{"formula": "4H-SiC(0001), with one H on each top Si atom, after adsorbing 4.1 HCl per nm²", "case": "reaction HCl(g) → HCl(surface, split or whole), 0.98 nm² cell", "xc": "HSE06//r²SCAN+rVV10", "remark": "r2SCAN+rVV10 missed its lab check on metals; a rebuilt layer, which a real surface needn't reach; on the hexagonally stacked one of this polytype's two terraces", "mean energy of reaction for building up this coverage from zero [eV]": -0.39, "coverage-averaged reaction energy, 3.1 nm⁻² → this coverage [eV]": -0.67}
{"formula": "O adsorbed on clean Al(111), coverage 4.8 nm⁻²", "case": "reaction 1/2 O2(g) → O(surface), surface unit cell of 0.83 nm²", "xc": "r²SCAN+rVV10", "remark": "this method missed its lab check", "mean energy of reaction for building up this coverage from zero [eV]": -4.83, "coverage-averaged reaction energy, 3.6 nm⁻² → this coverage [eV]": -4.93}
{"formula": "initially bare β-Si3N4(10-10), after adsorbing 3.0 HCl per nm²", "case": "reaction HCl(g) → HCl(surface, split or whole), 1.32 nm² cell", "xc": "RPBE//r²SCAN+rVV10", "remark": "not checked against measurements; a rebuilt layer, which a real surface needn't reach", "mean energy of reaction for building up this coverage from zero [eV]": -3.63, "coverage-averaged reaction energy, 2.3 nm⁻² → this coverage [eV]": -3.20}
{"formula": "O adsorbed on clean Ru(10-10), coverage 1.1 nm⁻²", "case": "reaction H2O(g) → O(surface) + H2(g), surface unit cell of 0.92 nm²", "xc": "r²SCAN+rVV10", "remark": "this method missed its lab check; its electronic state is in doubt; r2SCAN+rVV10's magnetism here may be an artefact", "mean energy of reaction for building up this coverage from zero [eV]": -0.39}
{"formula": "HF-covered Si(110):H (one H atop each top-layer Si atom, 3.2 adsorbed HF per nm²)", "case": "reaction HF(g) → HF(surface, split or whole), surface unit cell of 1.25 nm²", "xc": "rev-vdW-DF2//r²SCAN+rVV10", "remark": "r2SCAN+rVV10 missed its lab check on metals; a rebuilt layer, which a real surface needn't reach", "mean energy of reaction for building up this coverage from zero [eV]": -0.96, "coverage-averaged reaction energy, 2.4 nm⁻² → this coverage [eV]": -1.04}
{"formula": "NiAl(110) + 13.0 H/nm² (adsorbed on the bare surface)", "case": "reaction H(g) → H(surface), surface unit cell of 0.92 nm²", "xc": "RPBE//r²SCAN+rVV10", "remark": "r2SCAN+rVV10 missed its lab check", "mean energy of reaction for building up this coverage from zero [eV]": -2.32}
{"formula": "hydroxylated (-111) surface of monoclinic HfO₂ (2.3 μ1-OH and 2.3 bridging OH per nm²) with 0.8 HF per nm² adsorbed", "case": "reaction HF(g) → HF(surface, split or whole), surface unit cell of 1.31 nm²", "xc": "RPBE//r²SCAN+rVV10", "remark": "not checked against measurements", "mean energy of reaction for building up this coverage from zero [eV]": -1.50}
{"formula": "InP(110) + 12.2 Cl/nm² (adsorbed on the bare surface)", "case": "reaction 1/2 Cl2(g) → Cl(surface), surface unit cell of 1.47 nm²", "xc": "r²SCAN+rVV10", "remark": "this method missed its lab check on metals; a rebuilt layer, which a real surface needn't reach", "mean energy of reaction for building up this coverage from zero [eV]": -1.76, "coverage-averaged reaction energy, 10.9 nm⁻² → this coverage [eV]": -2.07}
{"formula": "Cl adsorbed on clean Ir(111), coverage 15.7 nm⁻²", "case": "reaction 1/2 Cl2(g) → Cl(surface), surface unit cell of 0.76 nm²", "xc": "rev-vdW-DF2//r²SCAN+rVV10", "remark": "r2SCAN+rVV10 missed its lab check; a rebuilt layer, which a real surface needn't reach", "mean energy of reaction for building up this coverage from zero [eV]": -1.07, "coverage-averaged reaction energy, 11.8 nm⁻² → this coverage [eV]": -0.38}
{"formula": "clean (100) surface of cubic TaN after uptake of 1.3 Cl atoms/nm²", "case": "reaction HCl(g) → Cl(surface) + 1/2 H2(g), surface unit cell of 0.77 nm²", "xc": "RPBE//r²SCAN+rVV10", "remark": "not checked against measurements; the starting surface has a lower form", "mean energy of reaction for building up this coverage from zero [eV]": -1.61}
{"formula": "Si0.5Ge0.5(100), with OH on each dimer's Si and H on its Ge, on alternate sides of the row, after replacing 2.4 OH per nm² by F", "case": "reaction OH(surface) + 1/2 F2(g) → F(surface) + 1/2 O2(g) + 1/2 H2(g), surface unit cell of 1.23 nm²", "xc": "RPBE//r²SCAN+rVV10", "remark": "r2SCAN+rVV10 missed its lab check on metals; one random arrangement of the alloy", "mean energy of reaction for building up this coverage from zero [eV]": -0.78}
{"formula": "Br adsorbed on clean Au(100), coverage 11.9 nm⁻²", "case": "reaction HBr(g) → Br(surface) + 1/2 H2(g), surface unit cell of 1.34 nm²", "xc": "r²SCAN+rVV10", "remark": "this method missed its lab check; a rebuilt layer, which a real surface needn't reach", "mean energy of reaction for building up this coverage from zero [eV]": -0.39}
{"formula": "initially bare rutile TiO₂(110) surface at HCl coverage of 3.5 nm⁻²", "case": "reaction HCl(g) → HCl(surface, split or whole), surface unit cell of 1.15 nm²", "xc": "HSE06//r²SCAN+rVV10", "remark": "not checked against measurements; a rebuilt layer, which a real surface needn't reach; sensitive to the slab's thickness", "mean energy of reaction for building up this coverage from zero [eV]": -1.00, "coverage-averaged reaction energy, 2.6 nm⁻² → this coverage [eV]": -0.83}
{"formula": "initially bare NiSi(010) surface (Pnma, shortest axis b) at an adsorbed F coverage of 14.2 nm⁻²", "case": "reaction 1/2 F2(g) → F(surface), surface unit cell of 1.13 nm²", "xc": "r²SCAN+rVV10", "remark": "not checked against measurements; a rebuilt layer, which a real surface needn't reach; the starting surface has a lower form", "mean energy of reaction for building up this coverage from zero [eV]": -4.25, "coverage-averaged reaction energy, 10.6 nm⁻² → this coverage [eV]": -4.17}
{"formula": "rearranged OH-terminated amorphous SiO₂ after adsorption of 1.4 HF/nm²", "case": "reaction HF(g) → HF(surface, split or whole), surface unit cell of 1.45 nm²", "xc": "RPA@PBEsol//r²SCAN+rVV10", "remark": "not checked against measurements; a rebuilt layer, which a real surface needn't reach; one patch of a glass that a learned potential made", "mean energy of reaction for building up this coverage from zero [eV]": -0.92}
{"formula": "H adsorbed on clean Ni(110), coverage 8.8 nm⁻²", "case": "reaction 1/2 H2(g) → H(surface), surface unit cell of 0.68 nm²", "xc": "r²SCAN+rVV10", "remark": "this method missed its lab check; its electronic state is in doubt", "mean energy of reaction for building up this coverage from zero [eV]": -0.51, "coverage-averaged reaction energy, 5.9 nm⁻² → this coverage [eV]": -0.49}
{"formula": "initially bare Cu(110), after adsorbing 8.4 Cl per nm²", "case": "reaction Cl(g) → Cl(surface), 0.72 nm² cell", "xc": "rev-vdW-DF2//r²SCAN+rVV10", "remark": "r2SCAN+rVV10 missed its lab check", "mean energy of reaction for building up this coverage from zero [eV]": -3.39}
{"formula": "rearranged OH-terminated amorphous Al₂O₃ with 3.6 OH/nm² replaced by F", "case": "reaction OH(surface) + HF(g) → F(surface) + H2O(g), surface unit cell of 1.11 nm²", "xc": "rev-vdW-DF2//r²SCAN+rVV10", "remark": "not checked against measurements; a rebuilt layer, which a real surface needn't reach; one patch of a glass that a learned potential made", "mean energy of reaction for building up this coverage from zero [eV]": -0.43, "coverage-averaged reaction energy, 1.8 nm⁻² → this coverage [eV]": -0.38}
{"formula": "originally bare (010) face of alpha-MoO₃ with 10.8 oxygen atoms removed per square nanometer and 2 F put in place of each", "case": "reaction O(surface) + F2(g) → 2 F(surface) + 1/2 O2(g), surface unit cell of 1.29 nm²", "xc": "rev-vdW-DF2//r²SCAN+rVV10", "remark": "not checked against measurements; a rebuilt layer, which a real surface needn't reach; the slab may be too thin", "mean energy of reaction for building up this coverage from zero [eV]": -3.39}
{"formula": "hydroxylated β-Ga2O3(010), with 5.8 terminal OH and 5.8 bridging OH per nm², after replacing 2.9 OH per nm² by F", "case": "reaction OH(surface) + 1/2 F2(g) → F(surface) + 1/2 O2(g) + 1/2 H2(g), 1.37 nm² cell", "xc": "rev-vdW-DF2//r²SCAN+rVV10", "remark": "not checked against measurements", "mean energy of reaction for building up this coverage from zero [eV]": -0.65}
{"formula": "initially clean bixbyite In₂O₃(111) after adsorption of 1.7 HF/nm²", "case": "reaction HF(g) → HF(surface, split or whole), surface unit cell of 1.78 nm²", "xc": "HSE06//r²SCAN+rVV10", "remark": "not checked against measurements", "mean energy of reaction for building up this coverage from zero [eV]": -1.74, "coverage-averaged reaction energy, 0.6 nm⁻² → this coverage [eV]": -1.68}
{"formula": "molybdenum (110) surface with a half-monolayer (2×1) oxygen overlayer in threefold hollow sites, after adsorption of 7.2 fluorine atoms per square nanometer", "case": "reaction HF(g) → F(surface) + 1/2 H2(g), surface unit cell of 1.12 nm²", "xc": "rev-vdW-DF2//r²SCAN+rVV10", "remark": "r2SCAN+rVV10 missed its lab check; a rebuilt layer, which a real surface needn't reach", "mean energy of reaction for building up this coverage from zero [eV]": -1.00}
{"formula": "fluorinated monoclinic ZrO₂(001) with 7.5 bridging F/nm², after adsorption of 1.9 HF/nm²", "case": "reaction HF(g) → HF(surface, split or whole), surface unit cell of 1.07 nm²", "xc": "r²SCAN+rVV10", "remark": "not checked against measurements", "mean energy of reaction for building up this coverage from zero [eV]": -1.62, "coverage-averaged reaction energy, 0.9 nm⁻² → this coverage [eV]": -1.72}
{"formula": "Ge(100)-p(2×2) + 6.3 N/nm², adsorbed on the bare buckled-dimer surface", "case": "reaction N(g) → N(surface), surface unit cell of 1.28 nm²", "xc": "RPBE//r²SCAN+rVV10", "remark": "r2SCAN+rVV10 missed its lab check on metals; a rebuilt layer, which a real surface needn't reach", "mean energy of reaction for building up this coverage from zero [eV]": -4.53}
{"formula": "TiN(111), with a full layer of O in the places of the next N, after adsorbing 12.9 F per nm²", "case": "reaction 1/2 F2(g) → F(surface), surface unit cell of 0.93 nm²", "xc": "r²SCAN+rVV10", "remark": "not checked against measurements; a rebuilt layer, which a real surface needn't reach", "mean energy of reaction for building up this coverage from zero [eV]": -3.69, "coverage-averaged reaction energy, 9.7 nm⁻² → this coverage [eV]": -3.44}
{"formula": "initially bare (10-10) surface of wurtzite ZnO, with 8.9 nm⁻² O each replaced by 2 F", "case": "reaction O(surface) + 2 HF(g) → 2 F(surface) + H2O(g), surface unit cell of 1.34 nm²", "xc": "RPBE//r²SCAN+rVV10", "remark": "not checked against measurements", "mean energy of reaction for building up this coverage from zero [eV]": -1.08, "coverage-averaged reaction energy, 6.0 nm⁻² → this coverage [eV]": -0.27}
{"formula": "Cl adsorbed on clean Pt(110), coverage 18.4 nm⁻²", "case": "reaction HCl(g) → Cl(surface) + 1/2 H2(g), surface unit cell of 0.87 nm²", "xc": "RPBE//r²SCAN+rVV10", "remark": "r2SCAN+rVV10 missed its lab check; a rebuilt layer, which a real surface needn't reach; its electronic state is in doubt; r2SCAN+rVV10's magnetism here may be an artefact", "mean energy of reaction for building up this coverage from zero [eV]": 0.16}
{"formula": "rearranged OH-terminated amorphous InGaZnO₄ with 1.7 OH/nm² replaced by Br", "case": "reaction OH(surface) + 1/2 Br2(g) → Br(surface) + 1/2 O2(g) + 1/2 H2(g), surface unit cell of 1.16 nm²", "xc": "r²SCAN+rVV10", "remark": "not checked against measurements; one patch of a glass that a learned potential made", "mean energy of reaction for building up this coverage from zero [eV]": 1.01}
{"formula": "diamond (100) surface, initially bare with (2×1) symmetric dimers, with 2.0 × 10¹⁴ F atoms/cm² adsorbed", "case": "reaction F(g) → F(surface), surface unit cell of 1.01 nm²", "xc": "r²SCAN+rVV10", "remark": "this method missed its lab check on metals; r2SCAN+rVV10's magnetism here may be an artefact", "mean energy of reaction for building up this coverage from zero [eV]": -4.84}
{"formula": "AlN(10-10), initially unterminated, after 3.2 N/nm² were exchanged for 3 F each", "case": "reaction N(surface) + 3 HF(g) → 3 F(surface) + NH3(g), surface unit cell of 0.93 nm²", "xc": "RPBE//r²SCAN+rVV10", "remark": "not checked against measurements", "mean energy of reaction for building up this coverage from zero [eV]": -5.37, "coverage-averaged reaction energy, 2.2 nm⁻² → this coverage [eV]": -4.46}
{"formula": "monolayer MoS₂ with 5.7 O per nm² adsorbed", "case": "reaction O(g) → O(surface), surface unit cell of 1.40 nm²", "xc": "RPBE//r²SCAN+rVV10", "remark": "not checked against measurements; a rebuilt layer, which a real surface needn't reach", "mean energy of reaction for building up this coverage from zero [eV]": -3.65}
{"formula": "MgO(100), initially unterminated, after 0.7 O/nm² were exchanged for 2 Cl each", "case": "reaction O(surface) + 2 HCl(g) → 2 Cl(surface) + H2O(g), surface unit cell of 1.41 nm²", "xc": "r²SCAN+rVV10", "remark": "not checked against measurements", "mean energy of reaction for building up this coverage from zero [eV]": -0.89}